First-principles data

BaAl(BO3)F2 (P-62c, hexagonal), (0001) face, AlBO3-terminated, with F beneath, from the bulk band edges | r2SCAN meta-GGA | electron affinity: 0.86 eV
ordered Ga0.25Al0.75N (Pmn21, orthorhombic), (110) face, GaN-terminated, with AlN beneath, from the bulk band edges | r2SCAN meta-GGA | ionization energy: 6.24 eV
CuNiF5 (P-1, triclinic) | r2SCAN+U | net moment: 0.00 μB/atom
LiAgBi2S4 (P2/m, monoclinic), point defect V_Bi, 1e position (0.5, 0.5, 0), grown under conditions most conducive to this defect | r2SCAN with HSE06 band edges | formation energy with Fermi level at valence band top (charge +1): 1.60 eV | formation energy with Fermi level at valence band top (charge 0): 1.33 eV | formation energy with Fermi level at valence band top (charge -1): 1.33 eV | formation energy with Fermi level at valence band top (charge -2): 1.33 eV | formation energy with Fermi level at valence band top (charge -3): 1.34 eV
super-tetragonal BiFeO3 | r2SCAN+U | energy of formation: -1.52 eV/atom
PrOBr (P4/nmm, tetragonal), point defect Zr_Pr | r2SCAN+rVV10 with HSE06 band edges (remark: 4f levels left out) | transition level above valence band (+1/0): 4.04 eV | transition level below conduction band (+1/0): 1.49 eV
Na2TcI8 (C2/m, monoclinic) | r2SCAN+rVV10 | layer ionisation energy: 6.36 eV | layer electron affinity: 5.08 eV | layer thickness between outermost nuclei: 3.87 Å | layer spacing in the crystal: 5.94 Å | shortest contact between layers: 4.09 Å
MgZn3Se4 (I-42m), (102) surface, ending in MgZn3Se4 over MgZn3Se4, from the bulk band edges | HSE06 hybrid DFT | electron affinity: 3.78 eV